Computed values

r2SCAN on HSE06 geometries predicts that bismuth replacing hafnium (Bi_Hf) in monoclinic hafnia (charge 0, spin 1/2, about C1 symmetry, nucleus: Hf with 7 O at 2.03 to 2.24 Å, 3.93 Å from the atom with the most spin) (remark: this charge is never the stable one; the isotropic part lacks core polarization) has a ¹⁷⁷Hf Fermi contact hyperfine interaction of 4.38 MHz and a ¹⁷⁷Hf anisotropic hyperfine parameter b (A∥ = a + 2b) of 1.04 MHz.